Computed values

r2SCAN+rVV10 predicts that the reaction Ru(EtCp)2 → Ru(EtCp)* + EtCp* (Ru(EtCp)2 = bis(ethylcyclopentadienyl)ruthenium) at a full inhibitor layer of butylsilane (bound by SiH3(nBu) → SiC4H11* + ½ H2; 6.1 per nm²) on bare Cu(111) (1.48 nm² cell) (remark: not checked against measurements; a surface atom is drawn up, over an unknown barrier; from a constrained structure, not a true saddle; its electronic state is in doubt) has a transition-state energy (relative to the separated reactants) of 5.17 eV and an activation barrier (from the adsorbed state) of 5.63 eV.
transition-state theory on r2SCAN+rVV10 gives the reaction WOCl4 → WOCl3* + Cl* at a full inhibitor layer of (dimethylamino)trimethylsilane (bound by SiMe3(NMe2) → SiC5H14N* + ½ H2; 2.0 per nm²) on clean (110) facet of W (1.48 nm² cell, gas at 10 Pa) (remark: not checked against measurements; from a constrained structure, not a true saddle; may include the layer's own decomposition; with estimated vibrations) a log10 of the reaction probability per collision (400 °C) of 0.0.
optB88-vdW//r2SCAN+rVV10 gives the reaction [C4H9S]* + MoF6 → F* + [C4H9S]MoF5* at a full inhibitor layer of butanethiol (bound by BuSH → C4H9S* + ½ H2; 5.9 per nm²) on clean (110) facet of Mo (1.54 nm² cell) (remark: not checked against measurements) a reaction energy (from the separated reactants to the adsorbed products) of -0.86 eV and a reaction energy (from the separated reactants to the separated products) of 2.12 eV.
transition-state theory on HSE06-D3(BJ)//r2SCAN+rVV10 gives the reaction C6H6N* + H2 → aniline + H* at a full inhibitor layer of aniline (bound by aniline → C6H6N* + H*; 1.4 per nm²) on dried amorphous SiO2, with strained, exposed Si and 1.4 free OH per nm² (1.45 nm² cell, gas at 10 Pa) (remark: r2SCAN+rVV10 missed its lab check on layers' densities and losses; a higher saddle may lie on the way; a lower path may exist; one patch of a glass that a learned potential made; the slab has a lower form) a Arrhenius activation energy of the reaction from the adsorbed state (250 °C) of 2.28 eV, a log10 of the rate constant of the reaction from the adsorbed state in s⁻¹ (250 °C) of -11.1, a log10 of the reverse rate constant in s⁻¹ (250 °C) of -4.0 and a log10 of the reaction probability per collision (250 °C) of -24.3.
RPBE//r2SCAN+rVV10 gives the reaction O-H* + Ru(acac)2(CO)2 → O-Ru(acac)(CO)2* + Hacac (Ru(acac)2(CO)2 = bis(acetylacetonato)dicarbonylruthenium) on TiN(111) + 1 ML O (next-layer N sites) + 1/3 ML H (on O) (1.62 nm² cell) (remark: r2SCAN+rVV10 missed its lab check on barriers; from a constrained structure, not a true saddle; its electronic state is in doubt) an activation barrier (from the adsorbed state) of 0.18 eV and a transition-state energy (relative to the separated reactants) of 1.27 eV.
r2SCAN+rVV10 predicts that the reaction HfCl4 → HfCl3* + Cl* at a full inhibitor layer of methanethiol (bound by MeSH + OH* → CH3S* + H2O; 3.3 per nm²) on amorphous HfO₂ with 6.7×10¹⁴ OH/cm² (1.19 nm² cell) (remark: not checked against measurements; from a constrained structure, not a true saddle; one patch of a glass that a learned potential made; the constraint may raise the top) has a transition-state energy (relative to the separated reactants) of -0.80 eV, an activation barrier (from the adsorbed state) of 0.76 eV and a shift of the transition-state energy by the inhibitor (inhibited less uninhibited surface, each at its best site) of 1.47 eV.
r2SCAN+rVV10 gives bis(cyclopentadienyl)cobalt adsorbed on a full inhibitor layer of acetylacetone (enol) (bound by Hacac → C5H7O2* + ½ H2; 2.5 per nm²) on clean (0001) facet of Ru (1.57 nm² cell) a shortest distance from the molecule's H to an inhibitor's O of 2.30 Å, a height of the precursor's Co above the undisturbed layer's top heavy atom of -0.1 Å and a net Bader charge of the adsorbed molecule of 0.29 e.
transition-state theory on ωB97M-V//r2SCAN+rVV10 gives the reaction Si-H* + Ru(dmbd)(CO)3 → Si-Ru(CO)3(dmbd·H)* (Ru(dmbd)(CO)3 = tricarbonyl(2,3-dimethylbutadiene)ruthenium) on Si(110):H with one Si–H bond per top-layer atom (1.25 nm² cell, gas at 10 Pa) (remark: r2SCAN+rVV10 missed its lab check on sticking probabilities; with estimated vibrations) a log10 of the rate constant of the reaction from the adsorbed state in s⁻¹ (250 °C) of -1.1.
transition-state theory on ωB97M-V//r2SCAN+rVV10 gives the reaction O-H* + MoO2(acac)2 → O-MoO2(acac)* + Hacac (MoO2(acac)2 = bis(acetylacetonato)dioxomolybdenum) at a full inhibitor layer of (dimethylamino)trimethylsilane (bound by SiMe3(NMe2) + H* → SiC3H9* + C2H7N; 2.7 per nm²) on amorphous Al₂O₃ with 7.2×10¹⁴ OH/cm² (1.11 nm² cell, gas at 10 Pa) (remark: not checked against measurements; from a constrained structure, not a true saddle; one patch of a glass that a learned potential made; the slab has a lower form; the true top may be higher; with estimated vibrations) a log10 of the net rate per site in s⁻¹, ignoring competing reactions (150 °C) of -9.0, a log10 of the net rate per site in s⁻¹, ignoring competing reactions (250 °C) of -8.1 and a log10 of the net rate per site in s⁻¹, ignoring competing reactions (350 °C) of -7.5.